Simulation summary

rhombohedral Ga3SiAs3 (space group R3, no. 146), temperature: 300, bands: hse06, carriers: electrons, doping: 18
functional: strained cells' stresses (r²SCAN)
longitudinal modulus used as AMSET input: 140 GPa

FeIrSb5Te (space group C2/m)
functional: PBEsol
E_f: -0.24 eV atom⁻¹

monoclinic CdAlSiAs3 (space group P2_1, no. 4)
functional: r2SCAN
theoretical min. direct gap: 1.72 eV
bandgap calculated with spin–orbit coupling (SOC): 1.49 eV

NaPb2Mn2V3O12 (space group C2/c)
functional: r²SCAN+U
E_f: -2.18 eV atom⁻¹

monoclinic Cs4GaAlBi4 (space group P2_1/m, no. 11), temperature: 300
functional: r2SCAN
r2SCAN BTE lattice thermal conductivity along c at room temperature: 0.40 W/m·K

V7Fe17Ga4Al4 (space group I4mm)
functional: r2SCAN
ρ: 7.18 g/cm3
energy above the lowest-energy combination of other phases: 64 meV per atom
cohesion energy: 4.46 eV atom⁻¹
electronic density of states at the Fermi level N(EF): 0.62 per eV per atom

triclinic CsLaIn4I8 (space group P1, no. 1)
functional: DD-RSH-CAM with spin-orbit coupling
theoretical difference between the lowest direct and fundamental band gaps (E_dir − Eg) in DD-RSH-CAM: 0.14 eV

orthorhombic BaNbO2N (space group Pmc2_1, no. 26)
functional: r²SCANh
net spin moment: 0.00 μB per atom

rhombohedral Li3Ag2F4 (space group R-3m, no. 166)
functional: r2SCAN
theoretical band gap: 0.00 eV

hexagonal VSe (vanadium(II) selenide) (space group P6_3/mmc, no. 194)
functional: r2SCAN
E_f: -1.06 eV atom⁻¹

monoclinic NiPdP4 (space group P2/m, no. 10)
functional: PBEsol
cell volume per atom: 14.7 A^3/atom

cubic BaAgTiSbO6 (space group F-43m, no. 216)
functional: r2SCAN
bulk modulus: 183 GPa

trigonal Ca4Zn2Te3 (space group P-3m1, no. 164)
functional: r²SCAN, from the Fermi surface
mean plasma energy ħω_p from r²SCAN: 2.23 eV

LaB3O6 (space group P21/c), (010) surface
functional: r2SCAN
surface energy σ: 0.85 J m⁻²

tetragonal CaTh4P5 (space group I4/m, no. 87)
functional: r2SCAN
E_f: -1.70 eV atom⁻¹

orthorhombic ZnGaSnAs3 (space group P222_1, no. 17)
functional: r²SCAN+rVV10
κ_lat along the a axis at room temperature from the phonon Boltzmann equation in r2SCAN: 17.95 W/m·K
κph(300 K) parallel to b from the Peierls–Boltzmann equation at the r²SCAN level: 14.50 W/m·K
r2SCAN BTE lattice thermal conductivity along c at room temperature: 17.53 W/m·K
phonon mean free path at which the normalized cumulative κL reaches 0.5 (BTE with r2SCAN, T = 300 K): 332.3 nm
mean κ_lat at room temperature with no phonon–isotope scattering (r2SCAN phonon BTE): 17.12 W/m·K
four-phonon scattering rate of heat-carrying phonons normalized to their total rate at room temperature (Boltzmann equation, r2SCAN functional): 12.0 %

Ba2ZrNbO6 (space group Fm-3m), (110) surface
functional: r2SCAN
vacuum work function: 2.50 eV

hexagonal Ho3AsSeS (space group P6_3mc, no. 186)
functional: r²SCAN+rVV10
E_f: -2.08 eV atom⁻¹

orthorhombic CdGaAsS (space group Pmn2_1, no. 31)
functional: r2SCAN
E_f: -0.62 eV atom⁻¹

2H-stannic sulfide, bands: hse06, direction: fastest, kelvin: 300, field: 100, length: 50
functional: ensemble Monte Carlo (on r²SCAN's valleys corrected by HSE06)
peak electron drift velocity: 0.97 10⁷ cm/s
electric field to reach 90% of the maximum electron drift velocity: 190 kV/cm
relative decrease in electron velocity between the peak-velocity field and twice that field: 13 %
electron drift velocity vd at E = 100 kV/cm: 0.64 10⁷ cm/s
average carrier energy for electrons under a 100 kV/cm applied field: 0.057 eV
mean electron velocity over the first 50 nm of travel (E = 100 kV/cm): 0.62 10⁷ cm/s

monoclinic MgTi2O5 (magnesium dititanate) (space group C2/c, no. 15)
functional: r2SCAN
high-frequency relative permittivity: 5.12
min. optical phonon freq. (Γ point): 144 1/cm
max. Gamma-point phonon frequency (incl. LO/TO splitting): 894 1/cm
lowest IR-active phonon frequency: 171 1/cm
birefringence Δn at zero frequency: 2.82

AgAs2 (space group C2/m)
functional: HSE06
ρ: 6.05 g/cm3
energy above the lowest-energy combination of other phases: 119 meV per atom

ThW6S8 (space group R-3)
functional: an independent-particle absorption spectrum (r²SCAN, shifted to HSE06's gap)
remark: by direct transitions alone, 0.14 eV above the indirect gap
photon energy at α = 1 × 10⁴ cm⁻¹: 1.48 eV

AlBPN (space group R3m)
functional: HSE06
theoretical band gap: 1.55 eV

monoclinic Cd3Se2S (space group Cc, no. 9)
functional: r²SCAN+rVV10
κ_lat along the a axis at room temperature from the phonon Boltzmann equation in r2SCAN: 5.30 W/m·K
κph(300 K) parallel to b from the Peierls–Boltzmann equation at the r²SCAN level: 4.40 W/m·K
r2SCAN BTE lattice thermal conductivity along c at room temperature: 5.08 W/m·K
phonon mean free path at which the normalized cumulative κL reaches 0.5 (BTE with r2SCAN, T = 300 K): 146.7 nm
mean κ_lat at room temperature with no phonon–isotope scattering (r2SCAN phonon BTE): 4.98 W/m·K
four-phonon scattering rate of heat-carrying phonons normalized to their total rate at room temperature (Boltzmann equation, r2SCAN functional): 39.6 %

orthorhombic Dy2MgTa2WN6 (space group Cmcm, no. 63)
functional: r2SCAN
E_f: -1.44 eV atom⁻¹

Sb4Se3S3 (space group P21/m)
functional: r²SCAN+rVV10
cell volume per atom: 26.4 A^3/atom

tetragonal Mn2TiO6 (space group P4_2/mnm, no. 136), temperature: 300
functional: r²SCAN+U
four-phonon scattering fraction for heat-carrying modes at room temperature from the Boltzmann transport equation with r2SCAN+U: 3.9 %
mean free path at which the normalized cumulative κph reaches 0.5 at room temperature in r²SCAN+U BTE calculations: 61.8 nm

orthorhombic SrIr2O4 (space group Pnma, no. 62)
functional: a learned potential, quasi-harmonic to first order, on a structure that the potential relaxed and DFT didn't
MLIP-predicted c-axis CTE at room temperature: 4.1 ppm/K

tetragonal Mg2SnAs2Se (space group I-4m2, no. 119), (101) facet
functional: r2SCAN
surface energy σ: 0.67 J m⁻²

rhombohedral AlTiN2 (space group R-3m, no. 166)
functional: r2SCAN
net spin moment: 0.00 μB per atom

hexagonal Ti2InP (space group P6_3/mmc, no. 194), (10-12) facet
functional: r2SCAN
vacuum work function: 3.57 eV